Computed values

When a C dangling bond (backed by three Si, a C adatom on the hollow site) near the interface of SiO2 on the polar faces of 4H-SiC (model 4) (0.4 Å into the amorphous SiO2 from interface 1, the Si face, (0001), of 4H-SiC against SiO2) is calculated with r²SCAN (remark: one site in one model; shallow levels aren't counted), the stable charge with the Fermi level at the VBM of 4H-SiC is 0.00 e and the stable charge with the Fermi level at the CBM of 4H-SiC is -1 e.
We ran B2GP-PLYP-D3(BJ)//ωB97X-D3(BJ) on the gas-phase dissociative electron attachment e⁻ + BMe2(O2CH) → BMe2 + O2CH⁻ (remark: not checked against measurements) and found that its thermochemical threshold energy at 0 K is 2.13 eV.